Simulation summary

Cs2AgCoI4Cl2 (space group C2/m) by DFT-PBEsol -> electron effective mass 1.27 m_e
Pb2CN2Br2 (space group No. 12) by SG4 -> electron effective mass 0.52 m_e